Calculated properties

PET-MAD-S 1.6 (machine-learned potential) predicts that a nanosheet of GaS (in-plane uniaxial ε = -0.5%, ⊥ shortest lattice translation) has a minimum optical phonon frequency ω$_{min}$ at the Γ point (imaginary modes negative) of 69.64 cm-1. AM05 gives SnGeSi6 (R3m) (+3.6% biaxial strain in the (0001) plane) a minimum optical phonon frequency ω$_{min}$ at the Γ point (imaginary modes negative) of 92.19 cm-1. SevenNet-0 (machine-learned potential) predicts that MoCrNi$_{2}$ (P4/mmm, No. 123) has a minimum optical phonon frequency ω$_{min}$ at the Γ point (imaginary modes negative) of 126.1 cm-1. PET-OMat-S (machine-learned potential) predicts that Ag$_{2}$MnGeSe$_{4}$ (I$\bar{4}$2m, No. 121) (remark: not the ground state) has a minimum optical phonon frequency ω$_{min}$ at the Γ point (imaginary modes negative) of -52.55 cm-1. Tersoff (force field) predicts that GeSi3 (P2/m) (+2.4% biaxial strain in the (001) plane) has a minimum optical phonon frequency ω$_{min}$ at the Γ point (imaginary modes negative) of 127.7 cm-1. PET-OMat-S (machine-learned potential) predicts that MoNi$_{3}$Ge$_{2}$Si$_{2}$ (Pm, No. 6) has a minimum optical phonon frequency ω$_{min}$ at the Γ point (imaginary modes negative) of 109.3 cm-1. GGA-PBE gives Ge$_{3}$Si (P$\bar{3}$m1, No. 164) (uniaxial strain ∥ [0001]: +1.6%) a minimum optical phonon frequency ω$_{min}$ at the Γ point (imaginary modes negative) of 55.53 cm-1. GGA-PBE gives Ga$_{2}$TeS (R$\bar{3}$m, No. 166) a minimum optical phonon frequency ω$_{min}$ at the Γ point (imaginary modes negative) of 60.05 cm-1. MACE-MPA-0 (machine-learned potential) gives Pb$_{2}$CuO$_{2}$Br (R$\bar{3}$m, No. 166) a minimum optical phonon frequency ω$_{min}$ at the Γ point (imaginary modes negative) of 27.68 cm-1. GGA-PBE gives TaNbSi (P3m1) a minimum optical phonon frequency ω$_{min}$ at the Γ point (imaginary modes negative) of 132.4 cm-1. GGA-PBEsol predicts that Ba$_{2}$ZrSnO$_{6}$ (P4/mmm, No. 123) ((110) plane strained biaxially by -2.4%) has a minimum optical phonon frequency ω$_{min}$ at the Γ point (imaginary modes negative) of 84.24 cm-1, a mean electronic dielectric constant ε$_{∞}$ of 4.669 and a directionally averaged long-wavelength refractive index of 2.161. PET-OMAD-S (machine-learned potential) gives PbSi$_{2}$N$_{4}$ (P2$_{1}$/m, No. 11) a minimum optical phonon frequency ω$_{min}$ at the Γ point (imaginary modes negative) of 13.74 cm-1. PET-MAD-S 1.6 (machine-learned potential) gives Al$_{2}$PAs (C2, No. 5) a minimum optical phonon frequency ω$_{min}$ at the Γ point (imaginary modes negative) of 102.4 cm-1. GGA-PBEsol gives Cd$_{2}$GaIn$_{3}$O$_{8}$ (R$\bar{3}$m, No. 166) a minimum optical phonon frequency ω$_{min}$ at the Γ point (imaginary modes negative) of 84.51 cm-1. GGA-PBEsol predicts that Tl$_{3}$TaSe$_{4}$ (I$\bar{4}$3m, No. 217) (lattice fixed to that of Tl$_{3}$VSe$_{4}$) has a minimum optical phonon frequency ω$_{min}$ at the Γ point (imaginary modes negative) of 27.24 cm-1, a mean electronic dielectric constant ε$_{∞}$ of 9.218, a directionally averaged long-wavelength refractive index of 3.036 and a Δn (n$_{e}$ − n$_{o}$) of 0.000. r²SCAN predicts that TiMoRu$_{2}$ (P4/mmm, No. 123) has a minimum optical phonon frequency ω$_{min}$ at the Γ point (imaginary modes negative) of 132.4 cm-1. GGA-PBE gives CuAlSiSe4 (I-4) (+3% biaxial strain in the (001) plane, other dimensions held) a minimum optical phonon frequency ω$_{min}$ at the Γ point (imaginary modes negative) of 68.06 cm-1. PET-OMAD-S+D3(BJ) (machine-learned potential) predicts that InB7N8 (Amm2) has a minimum optical phonon frequency ω$_{min}$ at the Γ point (imaginary modes negative) of -214.5 cm-1. AM05 gives hcp Hf (P63/mmc) a minimum optical phonon frequency ω$_{min}$ at the Γ point (imaginary modes negative) of 79.51 cm-1. non-SCC DFTB (tight binding) predicts that C (Fd$\bar{3}$m, No. 227) ((111) plane strained biaxially by +0.5%) has a minimum optical phonon frequency ω$_{min}$ at the Γ point (imaginary modes negative) of 1338 cm-1. GGA-PBE gives t-HfO$_{2}$ a minimum optical phonon frequency ω$_{min}$ at the Γ point (imaginary modes negative) of 63.71 cm-1. PET-MAD-S 1.6 (machine-learned potential) gives GeSi$_{7}$ (P$\bar{4}$3m, No. 215) ((001) plane strained biaxially by -3.6%) a minimum optical phonon frequency ω$_{min}$ at the Γ point (imaginary modes negative) of 132.9 cm-1. MEAM (force field) gives B2 CoFe ((001) plane strained biaxially by +2%) a minimum optical phonon frequency ω$_{min}$ at the Γ point (imaginary modes negative) of 275.4 cm-1. As measured, BiOCl (P4/nmm) has a refractive index of 2.15 (tetragonal, E0_1 type, at 589 nm) and a size of the birefringence of 0.03 (bismoclite, at 589 nm). PBE+D3(BJ) gives matlockite-type BiOCl a minimum optical phonon frequency ω$_{min}$ at the Γ point (imaginary modes negative) of 69.65 cm-1, a mean electronic dielectric constant ε$_{∞}$ of 6.152, a directionally averaged long-wavelength refractive index of 2.480 and a Δn (n$_{e}$ − n$_{o}$) of -0.275.